First-principles data

formula, symmetry, functional, V/N [Å3/atom]
K2SnHfTe2Se2, "P2/m, No. 10", GGA-PBEsol, 30.6
Ga2AlAsS3, "Cm, No. 8", DFT-LDA, 21.4